Simulation summary

| compound | case | functional | remark | activation barrier (from the adsorbed state) [eV] | transition-state energy (relative to the separated reactants) [eV] | reverse barrier (from an intermediate) [eV] | overall barrier (largest rise from any state to a later one, desorption included) [eV] |
|---|---|---|---|---|---|---|---|
| a-SiO₂ (4.1 OH/nm²) | etch step (*O)2SiF2 + HF(g) + MeOH(g) → (*O)SiF3 + *OH + CH3OH(g) (HF breaking the Si-O back bond, with MeOH as the proton's relay; once the site has reacted with 1 HF), Si site, starting coordination 2 F (1.57, 1.58 Å) + 2 O (1.60, 1.61 Å), rupture of the 1.61 Å bond, lateral cell area 1.45 nm² | HSE06-D3(BJ)//r²SCAN+rVV10 with a CCSD(T) cluster correction | r2SCAN+rVV10 missed its lab check on barriers; a higher saddle may lie on the way; one patch of a glass that a learned potential made; one site of one small amorphous model; the surface is metastable, as it has a lower form | 0.61 | -0.86 | 0.23 | 0.90 |